First-principles data

According to r2SCAN+rVV10, a Cd_{In} center in InGaSb₂ (indium gallium antimonide) [P3m1] (1 out of 9) has a substitution energy of 0.53 eV.